Computed values

TASK predicts that a Si dangling bond (backed by two Ge and one O) near the interface of HfO2/SiO2 on Si0.75Ge0.25(001) strained to Si (0.4 Å into the Si0.75Ge0.25 from interface 4, the lower (001) face of Si0.75Ge0.25 against SiO2) (remark: one site in one model; shallow levels aren't counted) has a thermodynamically stable charge state for EF at the Si0.75Ge0.25 valence band maximum of 0.00 e and a lowest-energy charge state with the Fermi level at the Si0.75Ge0.25 CBM of -1 e.
HISS predicts that a near-interface Si DB (back bonds to 2 Si + 1 Ge) in nitrided SiO2/strained Si0.75Ge0.25(110) (lattice-matched to Si) (within Si0.75Ge0.25, 1.0 Å from interface no. 2) (remark: one site in one model; shallow levels aren't counted) has a thermodynamically stable charge state for EF at the Si0.75Ge0.25 valence band maximum of 0.00 e and a lowest-energy charge state with the Fermi level at the Si0.75Ge0.25 CBM of -1 e.